Calculated properties

Q: What does ωB97M(2)//PBE0-D3(BJ) give for the gas-phase reaction Ge(OtBu)2 → Ge(OtBu) + OtBu (remark: not checked against measurements)?
A: The BDE_298 is 393.8 kJ mol⁻¹.

Q: What does CCSD(T)//PBE0-D3(BJ) give for the gas-phase reaction Si(NMe2)3(OtBu) → Si(NMe2)2(OtBu) + NMe2 (remark: not checked against measurements)?
A: The BDE_298 is 420.4 kJ mol⁻¹.

Q: What does r2SCAN-D4//PBE0-D3(BJ) give for the gas-phase reaction InHBr2 → InBr2 + H (remark: not checked against measurements)?
A: The BDE_298 is 263.7 kJ mol⁻¹.

Task: estimate the r2SCAN-D4//PBE0-D3(BJ) result for the gas-phase reaction SeCl(NHtBu) → SeCl + NHtBu (remark: not checked against measurements).
Answer: BDE_298 238.6 kJ mol⁻¹

Q: What does PBE0-D3(BJ) give for the gas-phase reaction TaF5 → TaF4 + F?
A: The BDE_298 is 565.1 kJ mol⁻¹ and the molar reaction entropy Δ_rS_m at 298 K and 1 bar is 149 J/(mol K).

Q: What does r2SCAN-D4//PBE0-D3(BJ) give for the gas-phase reaction Mo(iPr)Cl5 → MoCl5 + iPr?
A: The BDE_298 is 47.9 kJ mol⁻¹.

Task: estimate the CCSD(T)//PBE0-D3(BJ) result for the gas-phase reaction ScCp2(OEt) → ScCp2 + OEt (remark: not checked against measurements).
Answer: BDE_298 460.2 kJ mol⁻¹

Q: What does PBE0-D3(BJ) give for the gas-phase reaction GaCl2I → GaClI + Cl (remark: not checked against measurements)?
A: The BDE_298 is 385.8 kJ mol⁻¹ and the molar reaction entropy Δ_rS_m at 298 K and 1 bar is 140 J/(mol K).

Q: What does PBE0-D3(BJ) give for the gas-phase reaction ZnCl(NEt2) → Zn(NEt2) + Cl?
A: The BDE_298 is 447.5 kJ mol⁻¹ and the molar reaction entropy Δ_rS_m at 298 K and 1 bar is 136 J/(mol K).

Q: What does ωB97M(2)//PBE0-D3(BJ) give for the gas-phase reaction TeCl(NHMe) → TeCl + NHMe (remark: not checked against measurements; spin-orbit coupling is treated only roughly)?
A: The BDE_298 is 222.9 kJ mol⁻¹.

Q: What does CCSD(T)//PBE0-D3(BJ) give for the gas-phase reaction AlMe2(nPr) → AlMe2 + nPr (remark: not checked against measurements)?
A: The BDE_298 is 326.1 kJ mol⁻¹.

Q: What does PBE0-D3(BJ) give for the gas-phase reaction SbH2(OMe) → SbH2 + OMe (remark: not checked against measurements)?
A: The BDE_298 is 251.8 kJ mol⁻¹ and the molar reaction entropy Δ_rS_m at 298 K and 1 bar is 159 J/(mol K).

Task: estimate the r2SCAN-D4//PBE0-D3(BJ) result for the gas-phase reaction YCp2(NMe2) → YCp2 + NMe2 (remark: not checked against measurements).
Answer: BDE_298 332.7 kJ mol⁻¹

Q: What does r2SCAN-D4//PBE0-D3(BJ) give for the gas-phase reaction MoH5 → MoH4 + H (remark: not checked against measurements)?
A: The BDE_298 is 208.7 kJ mol⁻¹.

Q: What does ωB97M-V//PBE0-D3(BJ) give for the gas-phase reaction In(OAc)3 → In(OAc)2 + OAc (remark: not checked against measurements)?
A: The BDE_298 is 412.1 kJ mol⁻¹, the ΔG_r at 298 K and 1 bar is 355 kJ mol⁻¹, the ΔG_r at 500 K and 1 bar is 314 kJ mol⁻¹ and the ΔG_r at 700 K and 1 bar is 274 kJ mol⁻¹.

Task: estimate the r2SCAN-D4//PBE0-D3(BJ) result for the gas-phase reaction Ru(mmp)3 → Ru(mmp)2 + mmp (mmp: 1-methoxy-2-methyl-2-propoxo) (remark: not checked against measurements).
Answer: BDE_298 287.7 kJ mol⁻¹

Task: estimate the CCSD(T)//PBE0-D3(BJ) result for the gas-phase reaction ZrF4(PH3) → ZrF4 + PH3 (remark: not checked against measurements).
Answer: BDE_298 37.9 kJ mol⁻¹

Q: What does CCSD(T)//PBE0-D3(BJ) give for the gas-phase reaction LaCp3(NH3) → LaCp3 + NH3 (remark: not checked against measurements)?
A: The BDE_298 is 77.8 kJ mol⁻¹.

Q: What does CCSD(T)//PBE0-D3(BJ) give for the gas-phase reaction Ti(SiH3)(NMe2)3 → Ti(NMe2)3 + SiH3 (remark: not checked against measurements)?
A: The BDE_298 is 257.5 kJ mol⁻¹.

Task: estimate the ωB97M(2)//PBE0-D3(BJ) result for the gas-phase reaction BCl2(OtBu) → BCl2 + OtBu (remark: not checked against measurements).
Answer: BDE_298 570.9 kJ mol⁻¹

Q: What does r2SCAN-D4//PBE0-D3(BJ) give for the gas-phase reaction LaI3 → LaI2 + I (remark: not checked against measurements)?
A: The BDE_298 is 372.5 kJ mol⁻¹.

Q: What does PBE0-D3(BJ) give for the gas-phase reaction Nb(SiMe3)F4 → NbF4 + SiMe3 (remark: not checked against measurements)?
A: The BDE_298 is 188.3 kJ mol⁻¹ and the molar reaction entropy Δ_rS_m at 298 K and 1 bar is 171 J/(mol K).

Q: What does ωB97M-V//PBE0-D3(BJ) give for the gas-phase reaction SbH2 → SbH + H?
A: The BDE_298 is 260.1 kJ mol⁻¹, the ΔG_r at 298 K and 1 bar is 233 kJ mol⁻¹, the ΔG_r at 500 K and 1 bar is 213 kJ mol⁻¹ and the ΔG_r at 700 K and 1 bar is 193 kJ mol⁻¹.

Q: What does PBE0-D3(BJ) give for the gas-phase reaction Ru(Me-amd)2 → Ru(Me-amd) + Me-amd (Me-amd: N,N'-dimethylacetamidinato) (remark: not checked against measurements; a ground state's spin is unsure)?
A: The BDE_298 is 429.7 kJ mol⁻¹ and the molar reaction entropy Δ_rS_m at 298 K and 1 bar is 204 J/(mol K).